Computed values

4H-SiC [P63mc], B on Si's site next to F on C's site, 4H polytype, charge 0, on the C site with 4 Si at 1.89 Å and the Si site with 4 C at 1.89 to 1.90 Å, atom: B with 3 C at 1.64 to 1.66 Å, part of the defect by HSE06 ΔSCF on r2SCAN geometries (remark: such values missed their lab check, which had only other elements) → B 1s core-level binding energy shift relative to substitutional B on the Si site in charge state -1 1.10 eV